Simulation summary

At the r²SCAN level, AlBAs2 (P-4m2) ((001)-plane biaxial strain: -0.5%) (remark: without LO-TO splitting) shows an ω_max(Γ) of 616 cm^-1.
According to r²SCAN, CrRbS2 (R3m) has a lowest ω_opt(Γ) (< 0 if imaginary) of 86.75 cm^-1.
At the r2SCAN+rVV10 level, nickel(II) perrhenate (P-3m1) (under biaxial strain of +3% in the (0001) plane, other dimensions fixed) shows a calculated energy gap of 2.94 eV.
According to r²SCAN, HfZrVN3 (P-6m2) (remark: doubtful) has a phonon resistivity ρ_ph perpendicular to c at T = 300 K of 120.6 μΩ-cm, a c-axis resistivity due to electron-phonon scattering at 300 K of 111.7 μΩ-cm, an e-ph coupling constant of 0.975 and an electron MFP at 300 K of 1.422 nm.
According to r2SCAN+D3(BJ)-ATM, CaPdZnGe (R3m) has a near-Fermi-level density of states (DOS, window half-width ≈ 0.2 eV) of 0.431 states/eV per atom, an average band velocity magnitude at E_F of 5.936 10⁵ m/s, an intraband plasma frequency ω_p (isotropic average) of 4.818 eV, an unscreened plasma energy in the basal plane of 5.191 eV, a c-axis Drude plasma frequency of 3.968 eV and a mean ρ_0 × λ over crystal directions of 14.57 10⁻¹⁶ Ω m².
At the rev-vdW-DF2 level, TaNbVSi6 (P2) shows a calculated energy gap of 0.00 eV.
At the PBEsol level, CsScCdF6 (P312) shows a heat of formation of -3.13 eV per atom.
According to HSE06, ScAsS3 (R3c) has a calculated energy gap of 2.59 eV.